{"compound": "β-GaAlO3", "space_group": "C2/m, no. 12", "system": "uniaxially strained by -3% along [010]", "method": "PBE", "largest Ga–ligand distance in the first coordination shell [Å]": 2.103, "average strain perpendicular to the loading direction [%]": 0.838}
{"compound": "ordered TiGa0.5Al0.5", "space_group": "Pmmm, no. 47", "system": "+2% (001) biaxial strain", "method": "PBE", "largest Ga–ligand distance in the first coordination shell [Å]": 2.881, "relative change in the (001) interplanar spacing [%]": -1.391}
{"compound": "Ga6AsSb5", "space_group": "Cm", "system": "-0.5% biaxial strain in the (001) plane", "method": "r2SCAN", "largest Ga–ligand distance in the first coordination shell [Å]": 2.672, "relative change in the (001) interplanar spacing [%]": 0.249}
{"compound": "InGa2AlO6", "space_group": "Cm, no. 8", "system": "uniaxially strained by -2% along [001]", "method": "PBE", "largest Ga–ligand distance in the first coordination shell [Å]": 1.900, "average strain perpendicular to the loading direction [%]": 0.657}
{"compound": "β-Ga2O3", "space_group": "C2/m", "system": "+2% biaxial strain in the (100) plane", "method": "PBEsol", "largest Ga–ligand distance in the first coordination shell [Å]": 2.116, "relative change in the (100) interplanar spacing [%]": -2.450}
{"compound": "BaSrGa4Te8", "space_group": "C2, no. 5", "system": "uniaxially strained by -0.75% along [001]", "method": "PBEsol", "largest Ga–ligand distance in the first coordination shell [Å]": 2.650, "average strain perpendicular to the loading direction [%]": 0.201}
{"compound": "Ga2AlInSb4", "space_group": "Pmm2", "system": "+3% uniaxial strain along [010]", "method": "PBE", "largest Ga–ligand distance in the first coordination shell [Å]": 2.748, "average strain perpendicular to the loading direction [%]": -0.768}
{"compound": "Zn3Ga", "space_group": "Immm, no. 71", "method": "PBE", "largest Ga–ligand distance in the first coordination shell [Å]": 2.952}
{"compound": "Ca5Ga2As6", "space_group": "Pbam, no. 55", "system": "0.5 GPa", "method": "r2SCAN", "largest Ga–ligand distance in the first coordination shell [Å]": 2.677, "relative volume variation [%]": -0.923}
{"compound": "InGa3Al2N6", "space_group": "Cm, no. 8", "system": "+1% (001) biaxial strain", "method": "PBE", "largest Ga–ligand distance in the first coordination shell [Å]": 2.034, "relative change in the (001) interplanar spacing [%]": -0.746}
{"compound": "CuGaW2O8", "space_group": "P2, no. 3", "system": "+1.5% (010) biaxial strain", "method": "PBE", "largest Ga–ligand distance in the first coordination shell [Å]": 2.067, "relative change in the (010) interplanar spacing [%]": -1.450}
{"compound": "InGaO3", "space_group": "Cm, no. 8", "system": "uniaxially strained by -2% along [010]", "method": "PBEsol", "largest Ga–ligand distance in the first coordination shell [Å]": 2.110, "average strain perpendicular to the loading direction [%]": 0.530}
{"compound": "Sc3AlGaN5", "space_group": "Imm2, no. 44", "system": "+1.5% (010) biaxial strain", "method": "PBE", "largest Ga–ligand distance in the first coordination shell [Å]": 2.213, "relative change in the (010) interplanar spacing [%]": -1.085}
{"compound": "CuGaSSe", "space_group": "Cc, no. 9", "method": "PBEsol", "largest Ga–ligand distance in the first coordination shell [Å]": 2.421}
{"compound": "ordered In0.5Ga0.5Se", "space_group": "I222, no. 23", "system": "+1.5% (001) biaxial strain", "method": "r2SCAN", "largest Ga–ligand distance in the first coordination shell [Å]": 3.469, "relative change in the (001) interplanar spacing [%]": -1.134}
{"compound": "Ga3AlAs4", "space_group": "Cm", "system": "+4.5% uniaxial strain along [001]", "method": "PBEsol", "largest Ga–ligand distance in the first coordination shell [Å]": 2.509, "average strain perpendicular to the loading direction [%]": -1.218}
{"compound": "Nb5Ga13", "space_group": "Cmmm, no. 65", "system": "uniaxially strained by -3% along [001]", "method": "PBE", "largest Ga–ligand distance in the first coordination shell [Å]": 3.251, "average strain perpendicular to the loading direction [%]": 1.055}
{"compound": "InGaSTe", "space_group": "Fmmm, no. 69", "system": "1 GPa", "method": "r2SCAN", "largest Ga–ligand distance in the first coordination shell [Å]": 3.944, "relative volume variation [%]": -3.564}
{"compound": "Ga2BP3", "space_group": "Imm2, no. 44", "system": "+3% (001) biaxial strain", "method": "PBEsol", "largest Ga–ligand distance in the first coordination shell [Å]": 2.382, "relative change in the (001) interplanar spacing [%]": -2.249}
{"compound": "Cd5Ga3", "space_group": "Pmmm, no. 47", "system": "+3% (010) biaxial strain", "method": "PBEsol", "largest Ga–ligand distance in the first coordination shell [Å]": 3.436, "relative change in the (010) interplanar spacing [%]": -3.181}